Computed values

DFT-r2SCAN run on Ir3Se2Te4 (space group #12), (110) facet, 7.7 Å thick film finished: near-Fermi-level density of states (DOS, window half-width ≈ 0.2 eV) = 0.498 states/eV per atom